When HfO$_{2}$:(Sc,Ta) in the polar Pca2₁ phase, on 12.5% and 12.5% of cation sites respectively (stress-free, one quasi-random Hf24Sc4Ta4O64 cell, uniform polarization reversal with the polar and spacer layers swapping roles) is calculated with LDA (remark: not checked against measurements), the switching barrier is 115.4 meV per formula unit, the energy of the reversed state relative to the start, with the dopants left in place is 1.9 meV per formula unit and the spontaneous polarization (half the charge switched along c) is 57.7 μC/cm². We ran transition-state theory on HSE06-D3(BJ)//r2SCAN+rVV10 with a ωB97M-V cluster correction on the etch step (*GeH)(*Si)2SiH + H2O(g) → (*Si)2SiH(OH) + *GeH2 (H2O breaking the Si-Ge dimer bond) on (2×1) Si$_{0.5}$Ge$_{0.5}$(100) with one hydrogen atom chemisorbed on each atom of the surface dimers (at the Si that starts bonded to H at 1.49, Si at 2.35, Si at 2.36 and Ge at 2.46 Å, whose 2.46 Å bond breaks, 1.22 nm² cell) (remark: r2SCAN+rVV10 missed its lab check on barriers; one random arrangement of the alloy) and found that its log10 of the rate of crossing the barrier in s⁻¹ (from the gas at 1 Torr, per free site, 25 °C) is -15.4, its log10 of the rate of crossing the barrier in s⁻¹ (from the gas at 1 Torr, per free site, 250 °C) is -7.6, its log10 of the rate of crossing the barrier in s⁻¹ (from the gas at 1 Torr, per free site, 600 °C) is -3.3, its log10 of the rate constant of crossing the barrier in s⁻¹ (from the adsorbed state, 25 °C) is -9.3 and its log10 of the rate constant of crossing the barrier in s⁻¹ (from the adsorbed state, 250 °C) is -0.6. We ran HSE06 on C on O's site next to Ge on Si's site in α-quartz SiO2 (space group P3221) (charge -1, spin 1/2, about C1 symmetry, nucleus: C with 1 Si at 1.76 Å and 1 Ge at 1.82 Å, part of the defect and with the most spin) and found that its principal ¹³C hyperfine value (smallest in size) is -8.05 MHz, its principal ¹³C hyperfine value (middle in size) is -9.18 MHz, its principal ¹³C hyperfine value (largest in size) is 189 MHz and its core-polarization part of the isotropic ¹³C hyperfine coupling is -74.3 MHz. When C in place of one N atom 4.8 Å below the N-terminated ε-TaN(10-11) surface is calculated with r2SCAN+rVV10 on rescaled rev-vdW-DF2 geometries (remark: the same calculation in rev-vdW-DF2 missed its lab check on pure metals; run without spin, though it may be magnetic), the substitution energy (C taken from gaseous CH4 minus 2 H2, N returned to gaseous NH3 minus 3/2 H2) is 1.96 eV.